Calculated properties

Task: estimate the DFT (r2SCAN) result for Cl at an interstitial site in amorphous In-Ga-Zn oxide (In:Ga:Zn = 3:1:1 at. ratio) (charge -1, as a chloride ion, with Cl bonded to Zn at 2.36 Å, In at 2.60 Å, In at 2.62 Å) (remark: a learned potential made the glass).
Answer: harmonic frequency of the defect's highest localized mode with the host clamped 274 cm⁻¹ and Bader charge on that Cl atom -0.65 e

Q: What does DFT (r2SCAN) give for F at an interstitial site in amorphous In-Ga-Zn oxide (In:Ga:Zn = 1:1:4 at. ratio) (charge -1, as a fluoride ion, with F bonded to Zn at 2.07 Å, In at 2.16 Å, Zn at 2.48 Å) (remark: a learned potential made the glass)?
A: The harmonic frequency of the defect's highest localized mode with the host clamped is 355 cm⁻¹ and the Bader charge on that F atom is -0.80 e.

Q: What does DFT (r2SCAN) give for N_O in amorphous In-Zn oxide (In:Zn = 5:1) (charge -1, as a nitride ion, with N bonded to In at 2.06 Å, In at 2.10 Å, In at 2.12 Å, In at 2.18 Å) (remark: a learned potential made the glass)?
A: The harmonic frequency of the defect's highest localized mode with the host clamped is 710 cm⁻¹ and the Bader charge on that N atom is -1.51 e.

Q: What does DFT (r2SCAN) give for F occupying the oxygen site in underdense a-InGaZnO4 (ρ = 5.53 g cm⁻³) (charge +1, as a fluoride ion, with F bonded to In at 2.22 Å, In at 2.24 Å, In at 2.47 Å, In at 2.57 Å) (remark: a learned potential made the glass)?
A: The harmonic frequency of the defect's highest localized mode with the host clamped is 316 cm⁻¹ and the Bader charge on that F atom is -0.81 e.

Task: estimate the DFT (r2SCAN) result for F on O's site in amorphous In-Ga oxide (In:Ga = 2:1) (charge -1, as a fluoride ion, with two electrons trapped near it, with F bonded to In at 2.12 Å, In at 2.25 Å, In at 2.30 Å) (remark: a learned potential made the glass).
Answer: harmonic frequency of the defect's highest localized mode with the host clamped 417 cm⁻¹ and Bader charge on that F atom -0.80 e

Q: What does DFT (r2SCAN) give for interstitial F in amorphous In-Ga oxide (In:Ga = 1:1) (charge -1, as a fluoride ion, with F bonded to Ga at 2.02 Å, Ga at 2.06 Å, In at 2.40 Å) (remark: a learned potential made the glass)?
A: The harmonic frequency of the defect's highest localized mode with the host clamped is 378 cm⁻¹ and the Bader charge on that F atom is -0.80 e.

Q: What does DFT (r2SCAN) give for Cl at an interstitial site in amorphous In-Ga-Zn oxide (In:Ga:Zn = 2:2:1 at. ratio) (charge -1, as a chloride ion, with Cl bonded to Ga at 2.48 Å, In at 2.61 Å, In at 2.95 Å) (remark: a learned potential made the glass)?
A: The harmonic frequency of the defect's highest localized mode with the host clamped is 247 cm⁻¹ and the Bader charge on that Cl atom is -0.67 e.

Q: What does DFT (r2SCAN) give for one F atom replacing one O atom in amorphous In-Ga-Zn oxide (In:Ga:Zn atomic ratio 1:3:6) (net charge +1, threefold-coordinated fluoride, F–Zn distances 2.01, 2.05, 2.10 Å) (remark: a learned potential made the glass)?
A: The harmonic frequency of the defect's highest localized mode with the host clamped is 349 cm⁻¹ and the Bader charge on that F atom is -0.79 e.